oxygen vacancy near the interface of (0001)-oriented GaN with Al₂SiO₅, 2.4 Å into the amorphous Al2SiO5 from interface 1, the Ga face, (0001), of GaN against Al2SiO5, total charge 0, reaction: Si-Si + H2 → Si-H + H-Si by hybrid DFT (HSE06) (remark: one path at one site in one model; not checked against measurements) => backward barrier 2.67 eV
amorphous In-Ga-Zn oxide (In:Ga:Zn = 5:1:3), O atom (bonded to 2 In and 2 Zn; to 2 In and 1 Zn without the defect; 3.43 Å from the defect) at interstitial H (charge -1; as a hydroxyl; nearest metals Zn at 2.5 Å, Zn at 2.8 Å, In at 2.8 Å, In at 2.8 Å and Zn at 2.8 Å) by HSE06 on r2SCAN geometries (remark: such values missed their lab check; a learned potential made the glass; it may ionize in a larger cell; metals trap two of the electrons, and in HSE06 such forms are almost never as stable as charge +1; includes a lasting rearrangement of the glass) => ¹⁷O quadrupole coupling constant (C_Q) -3.88 MHz
antipolar orthorhombic (Pbca) Hf0.5Zr0.5O2 with N on 3.12% of the anion sites and F on 3.12% of the anion sites, stress-free, one quasi-random Hf16Zr16O60N2F2 cell by DFT (r2SCAN) (remark: not checked against measurements) => shortest cell edge in the pseudocubic setting 5.035 Å, middle pseudocubic lattice parameter 5.097 Å, longest edge of the pseudocubic cell 5.250 Å
Ni2Al3 in P-3m1, B migration by the interstitial mechanism, at rest B takes a site of Ni and pushes that atom out, in the fastest direction, within the (001) plane, under 1 bar each of B2H6 and H2, as if the solution stayed dilute and no compound formed by PBEsol + harmonic transition-state theory on rescaled r2SCAN geometries and vibrations (remark: not checked against measurements; the lowest interstitial has a host atom off its site, which may take a high barrier to reach; in the undisturbed crystal it would dissolve less, bind to vacancies more strongly and perhaps move faster; reaching this path from the most stable site may cost more) => log₁₀[Φ/(atoms m⁻¹ s⁻¹)] at 100 °C -2.5, log₁₀[Φ/(atoms m⁻¹ s⁻¹)] at 400 °C 11.1